At the r2SCAN level, a Re(Al) center in MgAl2O4 spinel shows a net atomic charge of Re from Bader analysis, defect charge state -2 of 0.49 e.